Computed values

Compound	Space group	Functional	Remark	ΔE_f [eV per atom]
PdCu5	No. 12	GGA-PBE	-	-0.05
AgInCl4	C2/m	LDA	doubtful: it includes the strain energy of another functional's geometry	-1.02